Computed values

With HSE06 on r2SCAN geometries, we obtain for a Ga atom (bonded to 4 O at 1.79 to 1.86 Å) in amorphous oxide of Ga and Zn in the atomic ratio 5:1 (non-defective cell, melt-quench realization 7) (remark: such values missed their lab check; a learned potential made the glass) a quadrupole coupling C_Q of ⁷¹Ga of -15.8 MHz.